Gd2Te3 in Pnma by r2SCAN+rVV10 shifted to the HSE06 gap → n(0) 3.36, electronic contribution to the dielectric constant 11.3, optical constant n at 589 nm 3.69, long-wavelength birefringence 0.087, double refraction for 589 nm light 0.257, direct optical absorption onset E_onset at 1 μm⁻¹ 1.09 eV
Cu2CaO4 in Pbcm by r²SCAN → conduction-band effective mass along c 0.55 m_e, electron m* (∥ b) 1.9 m_e, electron effective mass along [100] 9.6 m_e
LuNaK2P2 in Ibam by r2SCAN+rVV10 → P-site V_zz 2.93 ×10²¹ V/m², EFG asymmetry (P) 0.16
Tl5I3Br2 in C2/m by r2SCAN+rVV10 → band center ε_4p − E_VBM of occupied Br states -2.17 eV
Sc2Mg3Ag4 in P-3m1 by r²SCAN → bulk modulus B 72 GPa
Zn2Pt9Ti in P4/mmm by r²SCAN → magnitude of e²qQ/h at the Zn site 1.18 MHz, highest nuclear quadrupole resonance frequency of zinc 0.355 MHz
VTl3Br6 in P2_1/c by r2SCAN+U+rVV10 → magnetic moment 0.20 Bohr magnetons per atom
Hg-1223 (HgCu3Ca2Ba2O8) by HSE06 → maximum absolute local magnetic moment on Cu (atomic-sphere integration) 0.65 μB
Ni4SrAs2 in Cmmm by r²SCAN → imaginary dielectric function ε_2 (interband only) at 3 eV 6.5, imaginary dielectric function ε_2 (interband only) at 5 eV 6.3
IrNiLa in P-6m2 by r²SCAN → worst-axis resistivity scaling figure of merit ρ_0 × λ 53.0 ×10⁻¹⁶ Ω m²
LiNbO3-type OsLiO3 in R3c by r2SCAN shifted to the HSE06 gap → n(0) 3.40, electronic contribution to the dielectric constant 11.6, optical constant n at 589 nm 5.99, long-wavelength birefringence 0.215, double refraction for 589 nm light 0.899, direct optical absorption onset E_onset at 1 μm⁻¹ 2.00 eV
Hf3RhIr2Al3 in P-62m by r²SCAN → stiffness coefficient c11 268 GPa, stiffness coefficient c12 124 GPa, stiffness coefficient c13 165 GPa, stiffness coefficient c33 181 GPa, stiffness coefficient c44 104 GPa
BiPt7 in Fm-3m by r²SCAN → shortest Pt–Bi bond length 2.85 Å, shortest Pt–Pt distance 2.85 Å
CaLa2Fe3O9 in Pnma by HSE06 → calculated band-gap energy 0.80 eV
TiRuIrPt in Pmmm by r²SCAN → intraband plasma frequency 5.74 eV, r.m.s. Fermi speed 4.70 ×10⁵ m/s, ρλ 7.91 ×10⁻¹⁶ Ω m², min. plasma freq. 4.90 eV, highest plasma frequency ω_p in any direction 6.28 eV, resistivity–mean free path product along the best axis 7.08 ×10⁻¹⁶ Ω m²
YPSe4 in P2_1/c by r2SCAN+rVV10 shifted to the HSE06 gap → calculated absorption onset relative to the band gap 0.42 eV, direct optical absorption onset E_onset at 10 μm⁻¹ 3.18 eV, direct absorption coefficient at 589 nm 0.096 per μm, ideal solar cell efficiency for a 0.5 μm thick absorber with direct absorption only 12.4 %
CoBaF5 in P2_12_12_1 by r2SCAN+U → calculated band-gap energy 2.65 eV
Ti3Ni3Rh in P63/m by r²SCAN → worst-axis resistivity scaling figure of merit ρ_0 × λ 27.7 ×10⁻¹⁶ Ω m²
SrFe2P2O8 in P2_1/c by HSE06 → calculated lowest direct bandgap 4.03 eV
La6CoGa2 in P-62m by r²SCAN → hyperbolic window width 0.00 eV, mean interband ε″ (800–2500 nm) 59
Rb2NpS4 in I4/mmm by r2SCAN+rVV10 → average electron effective mass 5.10 m_e
La4SbAsTe2 in P2/m by r2SCAN+rVV10 → shortest La–As bond length 3.08 Å, shortest La–Sb bond length 3.17 Å, shortest La–Te bond length 3.24 Å
TaNb2Al2 in P4/mbm by r²SCAN → real permittivity ε′ at 633 nm 4.6, imaginary relative permittivity (2nk) at 633 nm 18
Pt3PdFe2 in Fddd by r²SCAN → fractional change in magnetic moment per fractional change in volume 0.28, bulk modulus B 217 GPa